Computed values

Formula & Space group & System & Method & Remark & Result \\
\hline
TaAs & I41md, #109 & freestanding (001) thin film (t = 2.93 nm), 20 atomic layers, unlike faces with the top one Ta-terminated, 300 K, current along the more conductive in-plane <100> axis & r2SCAN & not checked against measurements; magnetic here, unlike the bulk, perhaps spuriously & ballistic conductance per unit width 6.80 G₀/nm; ballistic Landauer conductance per cross-sectional area G/A 0.180 ×10¹⁵ S/m²; ballistic conductance per unit area normalised by its bulk value 4.41; conductivity relative to bulk at the same constant relaxation time 3.35; relative contribution of the majority spin channel to the total ballistic conductance 46 % \\
Al3Ir & P63/mmc, #194 & freestanding (11-20) thin film (t = 0.85 nm), 4 atomic layers, 300 K, current along [0001] & PBEsol + non-self-consistent spin-orbit coupling on rescaled r2SCAN geometries & not checked against measurements & width-normalised ballistic conductance for a chemical potential shift of -0.2 eV 2.46 G₀/nm; width-normalised ballistic conductance for a chemical potential shift of -0.1 eV 2.76 G₀/nm; width-normalised ballistic conductance for a chemical potential shift of +0.1 eV 2.78 G₀/nm; width-normalised ballistic conductance for a chemical potential shift of +0.2 eV 3.23 G₀/nm \\
Al3Sc & Pm-3m & free-standing 0.94 nm thick (111) film, 4 atomic layers, 300 K, current along [1-21] & RPBE on rescaled r2SCAN geometries & not checked against measurements & width-normalised ballistic conductance for a chemical potential shift of -0.1 eV 4.98 G₀/nm \\
Ta2N & P-3m1, #164 & freestanding (10-10) thin film (t = 1.24 nm), 14 atomic layers, both faces Ta-terminated and cut 0.89 Å above the next Ta layer, 300 K, current along [0001] & PBEsol on rescaled r2SCAN geometries & not checked against measurements; functionals differ widely on its moments & width-normalised ballistic conductance for a chemical potential shift of -0.2 eV 9.31 G₀/nm; width-normalised ballistic conductance for a chemical potential shift of -0.1 eV 10.3 G₀/nm; width-normalised ballistic conductance for a chemical potential shift of +0.1 eV 11.4 G₀/nm; width-normalised ballistic conductance for a chemical potential shift of +0.2 eV 10.6 G₀/nm \\
NiSi & Pnma, #62 & freestanding (010) thin film (t = 3 nm), 18 atomic layers, with 3.5 H atoms/nm² adsorbed in an ordered layer on the top face, 300 K, current along [100] & r2SCAN & not checked against measurements & width-normalised ballistic conductance for a chemical potential shift of -0.2 eV 18.3 G₀/nm; width-normalised ballistic conductance for a chemical potential shift of -0.1 eV 18.6 G₀/nm; width-normalised ballistic conductance for a chemical potential shift of +0.1 eV 21.2 G₀/nm; width-normalised ballistic conductance for a chemical potential shift of +0.2 eV 22.3 G₀/nm \\
Co & P63/mmc, #194 & freestanding (0001) thin film (t = 0.79 nm), 4 atomic layers, with 9.6 F atoms/nm² adsorbed in an ordered layer on the top face, 300 K, current along [11-20] & RPBE on rescaled PBEsol geometries & not checked against measurements; a lower magnetic state may have been missed & width-normalised ballistic conductance for a chemical potential shift of -0.2 eV 9.36 G₀/nm; width-normalised ballistic conductance for a chemical potential shift of -0.1 eV 8.90 G₀/nm; width-normalised ballistic conductance for a chemical potential shift of +0.1 eV 9.42 G₀/nm; width-normalised ballistic conductance for a chemical potential shift of +0.2 eV 9.79 G₀/nm \\
PdSi & Pnma, #62 & freestanding (010) thin film (t = 0.69 nm), 4 atomic layers, 300 K, current along [100] & RPBE on rescaled r2SCAN geometries & not checked against measurements & width-normalised ballistic conductance for a chemical potential shift of -0.2 eV 4.39 G₀/nm; width-normalised ballistic conductance for a chemical potential shift of -0.1 eV 4.72 G₀/nm; width-normalised ballistic conductance for a chemical potential shift of +0.1 eV 4.93 G₀/nm; width-normalised ballistic conductance for a chemical potential shift of +0.2 eV 4.80 G₀/nm \\
Pt2Si & I4/mmm, #139 & freestanding (112) thin film (t = 1.43 nm), 7 atomic layers, 300 K, current along [11-1] & r2SCAN & not checked against measurements & ballistic conductance per unit width 10.7 G₀/nm; ballistic Landauer conductance per cross-sectional area G/A 0.583 ×10¹⁵ S/m²; ballistic conductance per unit area normalised by its bulk value 0.725; conductivity relative to bulk at the same constant relaxation time 0.555 \\
NiSi2 & Fm-3m, #225 & freestanding (111) thin film (t = 0.62 nm), 6 atomic layers, both faces Si-terminated and cut 0.78 Å above the next Ni layer, 300 K, current along [10-1] & r2SCAN & not checked against measurements; magnetic here, unlike the bulk, perhaps spuriously; another spin state competes & width-normalised ballistic conductance for a chemical potential shift of -0.1 eV 4.04 G₀/nm; width-normalised ballistic conductance for a chemical potential shift of +0.1 eV 4.40 G₀/nm \\
CuAl2 & I4/mcm, #140 & freestanding (101) thin film (t = 0.75 nm), 12 atomic layers, both faces Al-terminated and cut 0.34 Å above the next Cu layer, with 4.3 Cl atoms/nm² adsorbed in an ordered layer on the top face, 300 K, current along [010] & PBEsol on rescaled r2SCAN geometries & not checked against measurements & ballistic conductance per unit width 6.47 G₀/nm; ballistic Landauer conductance per cross-sectional area G/A 0.668 ×10¹⁵ S/m²; ballistic conductance per unit area normalised by its bulk value 0.699; conductivity relative to bulk at the same constant relaxation time 0.364; G_bal/G_bal,clean along the same crystal direction 0.970 \\
Ti & P63/mmc & free-standing 1.78 nm thick (10-11) film, 16 atomic layers, both faces Ti-terminated and cut 0.37 Å above the next layer, 300 K, current along [1-210] & r2SCAN & not checked against measurements; magnetic here, unlike the bulk, perhaps spuriously; functionals differ widely on its moments & width-normalised ballistic conductance for a chemical potential shift of -0.2 eV 13.9 G₀/nm; width-normalised ballistic conductance for a chemical potential shift of -0.1 eV 12.4 G₀/nm; width-normalised ballistic conductance for a chemical potential shift of +0.1 eV 12.0 G₀/nm; width-normalised ballistic conductance for a chemical potential shift of +0.2 eV 14.7 G₀/nm \\
PtAl & P213, #198 & freestanding (110) thin film (t = 3.1 nm), 54 atomic layers, both faces Al-terminated and cut 0.65 Å above the next Al/Pt layer, 300 K, current along [1-10] & RPBE on rescaled r2SCAN geometries & not checked against measurements & width-normalised ballistic conductance for a chemical potential shift of -0.2 eV 12.9 G₀/nm; width-normalised ballistic conductance for a chemical potential shift of -0.1 eV 11.7 G₀/nm; width-normalised ballistic conductance for a chemical potential shift of +0.1 eV 10.9 G₀/nm; width-normalised ballistic conductance for a chemical potential shift of +0.2 eV 9.65 G₀/nm \\